Calculated properties

When SrCl2 (Fm-3m) is measured, the refractive index is 1.65 (at 589 nm). At the HSE06+BSE level, fluorite-type strontium chloride shows a refractive index n at 589 nm with electron-hole interaction of 1.867.
At the HSE06+BSE level, zirconium germanate (I4_1/amd) (-1% isotropic strain within the (001) plane) shows a refractive index n at 589 nm with electron-hole interaction of 2.102.
According to HSE06+BSE, gallium antimonate (P2/c) has a refractive index n at 589 nm with electron-hole interaction of 2.057.
At the HSE06+BSE level, CsPb2F5 (I4/mmm) (under uniaxial strain of -0.8% in the [100] direction) shows a refractive index n at 589 nm with electron-hole interaction of 2.024.